Computed values

Q: What does ωB97M-V//r2SCAN+rVV10 give for Hf(OMe)4 adsorbed on hydroxylated monoclinic ZrO2(-111), with 4.5 bridging OH per nm² (coverage 0.75 per nm², intact) (remark: not checked against measurements; counts from the monomer, though the vapour can be largely dimers; a bond of the surface opens)?
A: The E_ads (negative for stable adsorption) is -4.30 eV.

Q: What does r2SCAN+rVV10 give for a surface O atom (bonded to Si; accepting an H bond from N, accepting an H bond from O; 0.5 Å below the adsorbate-free surface's top heavy atom) beside reacted Zr(NEt2)4 (turned into C16H42N4Zr (with H2 from the slab, on O)) on α-cristobalite SiO2(101) with 4.9 single silanols per nm² (coverage 0.61 per nm²) (remark: other products may be lower)?
A: The internuclear distance of the oxygen-silicon bond is 1.58 angstrom, the d(H···A) of the H-bond accepted from O is 1.67 angstrom and the d(H···A) of the H-bond accepted from N is 1.60 angstrom.

Task: estimate the r2SCAN+rVV10 result for the reaction AsH3(g) → AsH2* + H* (dissociative adsorption; AsH2 goes to the Ge atom and H to the Si atom) at the two atoms of one dimer (bare Si and bare Ge) on Si0.5Ge0.5 (001) 2x1, clean, fully strained to Si, in-plane strain −2.0% (2.36 nm² cell) (remark: one random arrangement of the alloy; the adsorbed state is at another site).
Answer: ΔZPE‡ (transition state minus adsorbed state) -0.12 eV and ZPE(adsorbed state before reaction) − ZPE(separated reactants) 0.07 eV

Task: estimate the DFT-HSE06 result for La2Ru3Ge5 (space group #72) (r2SCAN structure, axes c < a < b).
Answer: a-axis ρ₀λ figure of merit in the constant-mean-free-path approximation 93.4 ×10⁻¹⁶ Ω m², ρ₀λ product along b (constant mean free path approximation) 224 ×10⁻¹⁶ Ω m², product of bulk resistivity and electron mean free path for current along c, with constant mean free path 54.5 ×10⁻¹⁶ Ω m² and resistivity × mean free path (constant MFP, based on direction-averaged conductivity) 89.5 ×10⁻¹⁶ Ω m²

Task: estimate the r2SCAN+rVV10 with PBEsol's Born charges and ε∞ result for Ruddlesden-Popper Sr4Ti3O10 ((001) film at +1% biaxial strain, space group Fmm2, the ideal Ruddlesden-Popper cell's axes a ≤ b, single domain at 0 K and fixed strain) (remark: this method missed its lab check; functionals disagree on whether it's polar; the cell is polar, so this may be a frozen ferroelectric's response).
Answer: average static dielectric constant 242, static out-of-plane permittivity 33.6, static dielectric constant along a 346, static dielectric tensor component ε_bb 346 and total (ionic + electronic) dielectric constant in the c direction 33.6

Q: What does ωB97M-V/C-PCM//B3LYP-D4 with no outer waters give for [Ru(H2O)6]3+ + C2H4NO2- = [Ru(C2H4NO2)(H2O)4]2+ + 2 H2O (aqueous) (ligand, in any protonation state: acetohydroxamate) (remark: the same calculation in ωB97M-V/SMD missed its lab check)?
A: The base-10 logarithm of the binding constant K at 25 °C is 46.2.

Q: What does r2SCAN on r2SCAN+rVV10 geometries give for a surface Mo atom (bonded to 2 O and 10 Mo, and to S of the adsorbate; 1.1 Å below the adsorbate-free surface's top heavy atom) beside reacted HexSH (split into C6H13S (on Mo) and H (on Mo)) on 0.5 ML O(3-fold hollow)/Mo(110)-(2×1) (coverage 0.89 per nm²) (remark: other products may be lower)?
A: The ground-state Bader charge of Mo is 0.74 e and the Mo Bader charge (core-hole state, incl. hole charge) is 0.27 e.

Q: What does harmonic transition-state theory on RPBE//rev-vdW-DF2 give for the reaction SiH2OC(CH3)(CHC(CH3)(O))* → acac* + SiH2* on Si-terminated CoSi2(111) (acac: acetylacetonate)?
A: The log10(k_f/s⁻¹) at 200 °C is 5.9, the log10(k_f/s⁻¹) at 300 °C is 7.3, the log10(k_f/s⁻¹) at 400 °C is 8.3 and the log10 of the site-normalized backward rate constant in s⁻¹ at unit coverages, 300 °C is 3.3.

Task: estimate the DFT-r2SCAN result for N on O's site in amorphous In-Ga-Zn oxide (In:Ga:Zn = 4:1:1) (charge 0, with N bonded to Ga at 1.90 Å, Ga at 1.90 Å, In at 2.15 Å) (remark: a learned potential made the glass).
Answer: Bader charge of that N -1.15 e

Q: What does rev-vdW-DF2 with HSE06 band edges give for a Ca-for-Nb substitution in B-Nb2O5 (with the pure elements as reservoirs) (remark: not checked against measurements)?
A: The formation energy with the Fermi level at midgap is 3.84 eV and the stable charge state q at midgap E_F is -3 e.

Task: estimate the DFT-r2SCAN result for B on N's site in ScAl7N8 (space group Cm) (an ordered alloy, on the 2a site with 4 Al neighbours at a mean 1.94 Å) (remark: the spin is unsure).
Answer: unpaired electron count at charge +4 0.0, unpaired electron count at charge +3 1, unpaired electron count at charge +1 3, unpaired electron count at charge 0 2, unpaired electron count at charge -1 1 and unpaired electron count at charge -2 0.0

Q: What does CCSD(T) with measured sublimation enthalpies give for the reaction Rh(Me-amd)(CO)2(g) → Rh(s) + CH3NC(CH3)NCH2(g) + 2 CO(g) + 1/2 H2(g) (Me-amd: N,N'-dimethylacetamidinate)?
A: The ΔH_rxn(298 K) is 1.55 eV.